{"formula": "La2PdGa", "sg": "P4/mmm", "xc": "PET-OMat-S (machine-learned potential)", "lowest optical phonon at the zone centre (negative if imaginary) [cm⁻¹]": 60.21}
{"formula": "orthorhombic RuRe3", "sg": "Imm2, No. 44", "case": "(100) slab, 5.5 Å film", "xc": "DFT-PBEsol", "density of states within about 0.2 eV of the Fermi level [states/eV per atom]": 0.963}
{"formula": "tetragonal Al4InCo5", "sg": "P4/mmm, No. 123", "case": "(101) slab, 11.1 Å film", "xc": "DFT-PBEsol", "remark": "doubtful", "spin polarisation near the Fermi level [%]": -22.68}
{"formula": "tetragonal Bi2SnZn", "sg": "I-42d, No. 122", "case": "In substituting for Sn, 1 in 8", "xc": "DFT-HSE06", "density of states within about 0.4 eV of the Fermi level [states/eV per atom]": 0.148}